First-principles data

formula & system & functional & remark & result \\
\hline
hydroxylated anatase TiO2(001), with 4.7 terminal OH per nm² & Ti atom (in C4H13N2OTi; bonded to O and 2 N, and to O of the surface) of the adsorbed product of the step O-Ti(NMe2)3* + OH → O-Ti(NMe2)2(OH)* + NMe2 (earlier: Ti(NMe2)4 binds at O-H and loses NMe2 as HNMe2), coverage 0.78 per nm² & r²SCAN on r²SCAN+rVV10 geometries & the real surface's full reconstruction is left out; the product may have lower forms & net Bader charge of the titanium atom in the ground state 2.11 e; net Bader charge of the core-ionized titanium atom, core-hole charge included 1.87 e; gain in QTAIM electron population of the adsorbate due to the core hole (exaggerates the charge transfer) 0.23 \\
clean TiN(100) & surface Ti atom (bonded to 5 N, and to O of the adsorbate; 0.2 Å above the adsorbate-free surface's top heavy atom) beside the adsorbed product of the step MeOH → OMe* + H* (MeOH dissociates at a bond to H), at a coverage of 0.86/nm² & r²SCAN on r²SCAN+rVV10 geometries & the program warned about the relaxation's electronic state; the product may have lower forms & net Bader charge of the titanium atom in the ground state 2.02 e; net Bader charge of the core-ionized titanium atom, core-hole charge included 1.66 e \\